[PBE+D3(BJ)] Ga4TeSe2S (P3m1), P substituting for S, 1 in 4: substitution energy = 1.41 eV
[PET-OMat-S (machine-learned potential)] TlInP2S7 (C2), As substituting for P, 1 in 6: substitution energy = 1.10 eV
[r²SCAN] Na3VO4 (I-42m), Mo substituting for V, 1 in 4: substitution energy = 2.99 eV
[revTPSS] 2H-MoTe2 (P63/mmc), I substituting for Te, 1 in 16 (remark: doubtful: it includes the strain energy of another functional's geometry): substitution energy = 1.01 eV
[PBE+D3(BJ)] 4H-CSi, B incorporated on the C sublattice (BC) (site 1 of 2), 1 in every 16 substituted (remark: doubtful: it includes the strain energy of another functional's geometry): substitution energy = 2.17 eV
[PBE+D3(BJ)] MoS₄W (P6̄m2, no. 187), Sb incorporated on the Mo sublattice (SbMo), biaxial ε_∥ = +2% on (0001), doping level 1/4: substitution energy = 5.18 eV
[DFT-LDA] InMo₃Se₃ (P6₃/m, no. 176), Ga incorporated on the In sublattice (GaIn), 1 in every 4 substituted: substitution energy = 0.28 eV
[vdW-DF-C09] GaAl2N3 (Cmc21), In substituting for Ga, 1 in 4 (remark: doubtful: it includes the strain energy of another functional's geometry): substitution energy = 1.75 eV
[GGA-PBE] SrPd2Ge2 (I4/mmm), La substituting for Sr, 1 in 5: substitution energy = -0.59 eV
[MACE-MPA-0 (machine-learned potential)] AlAs₂In₂Sb (P3m1, no. 156), Sn incorporated on the Sb sublattice (SnSb), (0001) biaxial strain ε_∥ = -1.6% (ordered-cell indexing), 1 of 4 sublattice sites: substitution energy = 0.37 eV
[PET-MAD-S 1.6+D3(BJ) (machine-learned potential)] AlAs₄Ga₂In (R3m, no. 160), N incorporated on the As sublattice (NAs) (next to 4 Ga), 1 in every 16 substituted: substitution energy = 1.69 eV
[GGA-PBEsol] cubic BaO₃Sn, Sr incorporated on the Ba sublattice (SrBa), 1 in every 7 substituted: substitution energy = 0.04 eV